{"compound": "Au", "space_group": "Fm-3m", "system": "1/2⟨110⟩ 60° dislocation, Burgers vector 1/2⟨110⟩, line along ⟨110⟩, glide plane (111), dipole array with cores 22 Å apart", "method": "DFT-PBEsol", "remark": "not checked against measurements", "line energy (core and elastic parts) [eV/Å]": 0.326, "excess volume per unit length [Å³/Å]": 2.8}
{"compound": "amorphous SiO2 of ordinary density, built by bond switching", "system": "reaction Si-O + H2O → Si-OH + H-O of one molecule with one Si-O bond, at one 1.61 Å bond picked as typical, with the attacked Si bonded to 4 O, and the leaving O to 2 Si at an angle of 166° to the bond", "method": "PBE0-D3(BJ) on r2SCAN+rVV10 geometries", "remark": "the glass is a bond-switching model", "theoretical gap of the cell at Γ (before the molecule comes) [eV]": 8.31, "theoretical gap of the cell at Γ (with the molecule beside it, before it reacts) [eV]": 7.66}
{"compound": "Ta_2 cluster on monolayer WSe₂", "system": "unreacted adsorbed state", "method": "HSE06+D3(BJ)//r2SCAN+rVV10", "remark": "the same calculation in r2SCAN+rVV10 missed its lab check; rests on an intact structure that is metastable against reacting with the surface; the heaped form may be barely stable, or a saddle; the flat form isn't level", "energy of the heaped or upright form less the flat-lying form [eV]": 1.23}
{"compound": "amorphous Al₂O₃ with a surface OH density of 7.2 nm⁻²", "system": "surface O atom (bonded to 3 Al, and to In of the adsorbate; 1.8 Å below the adsorbate-free surface's top heavy atom) beside intact adsorbed InCl3, θ = 0.90 nm⁻²", "method": "r2SCAN ΔSCF on r2SCAN+rVV10 geometries", "remark": "its lab check passed, but had no case like this; one small patch, and a learned potential made the glass; the surface is metastable, as it has a lower form; a bond of the surface opens", "core-level O 1s binding energy (from the vacuum level of the adsorbate-free surface, calibrated to one measured line) [eV]": 535.93, "core-level O 1s binding-energy shift (relative to the substrate's own line) [eV]": -0.10, "initial-state part of the O 1s shift (relative to the substrate's own line) [eV]": 0.07, "final-state (screening) part of the O 1s shift (relative to the substrate's own line) [eV]": -0.17}
{"compound": "amorphous Si₃N₄ network", "system": "reaction Si-N + H2 → Si-H + H-N of one molecule with one Si-N bond, for one representative 1.74 Å Si–N bond, attacked Si coordinated by 4 N, leaving N by 3 Si, at 109° and 130° to the breaking bond", "method": "r2SCAN on r2SCAN+rVV10 geometries", "remark": "the same calculation in r2SCAN+rVV10 missed its lab check on reaction energies; a learned potential made the glass; the attacked bond doesn't fully break", "reaction energy (from the free gas and the empty glass, negative if favourable) [eV]": 1.65}
{"compound": "zincblende AlSb", "system": "substitutional germanium on the antimony site, q = -1", "method": "DFT (r2SCAN)", "on-site force constant of Ge (in any direction) [eV/Å²]": 10.0}
{"compound": "(213̄3) twin boundary in A3 Hf", "method": "DFT (r2SCAN)", "remark": "may depend on the cell's size", "radius of the largest interstitial hole, to the nearest nucleus [Å]": 2.39}
{"compound": "elementary step CHOH* → COH* + H* on the Ru/Si-terminated (110) surface of RuSi in the CsCl structure type", "method": "harmonic transition-state theory on optB88-vdW//rev-vdW-DF2", "remark": "the same calculation in rev-vdW-DF2 missed its lab check on barriers", "log10 of the forward rate constant in s⁻¹ (200 °C)": 6.1, "log10 of the forward rate constant in s⁻¹ (300 °C)": 7.2, "log10 of the forward rate constant in s⁻¹ (400 °C)": 8.0, "log10 of the backward rate constant in s⁻¹ (300 °C, per site at unit coverages)": 7.9}
{"compound": "4H-SiC", "system": "substitutional tellurium on the carbon site, Wyckoff 2a site, 4-fold coordinated by Si, mean neighbour distance 1.89 Å", "method": "DFT (r2SCAN)", "remark": "this charge state isn't settled", "distance from the Te atom to its nearest neighbour, Si (charge +2) [Å]": 2.34, "displacement of the Te atom from the lattice site (charge +2) [Å]": 0.09, "distance from the Te atom to its nearest neighbour, Si (charge 0) [Å]": 2.34, "displacement of the Te atom from the lattice site (charge 0) [Å]": 0.05}
{"compound": "metathesis reaction SiF₄ + AlH₃ → SiHF₃ + AlH₂F in the gas phase", "method": "PW6B95-D3(BJ)//ωB97X-D3(BJ)", "remark": "not checked against measurements", "activation enthalpy at 298 K (from separated reactants, singlet path) [kJ/mol]": -14.6}
{"compound": "amorphous oxide with a metal composition of In:Ga:Zn = 1:1:4", "system": "Zn atom (bonded to 5 O; 3.20 Å from the defect) at an O vacancy (charge 0; the missing O was bonded to 4 Zn; nearest metals Zn at 1.5 Å, Zn at 1.8 Å, Zn at 1.9 Å, Zn at 3.2 Å and Zn at 3.3 Å)", "method": "DFT (r2SCAN)", "remark": "not checked against measurements; a learned potential made the glass; with the core hole its sign may differ", "initial-state Zn 1s binding-energy shift (relative to its element's mean in the defect-free film) [eV]": -0.52, "initial-state Zn 1s binding-energy shift (relative to the same atom without the defect) [eV]": -0.07}
{"compound": "amorphous InGaZnO4 of low density (5.24 g/cm³)", "system": "In atom (bonded to 5 O; 3.65 Å from the defect) at an O vacancy (charge +2; the missing O was bonded to 2 In and 2 Zn; nearest metals Zn at 2.3 Å, In at 2.5 Å, Zn at 3.1 Å, Ga at 3.3 Å and In at 3.3 Å)", "method": "HSE06 on r2SCAN geometries", "remark": "such values missed their lab check, which had only other elements; a learned potential made the glass", "quadrupole coupling C_Q of ¹¹⁵In [MHz]": -139}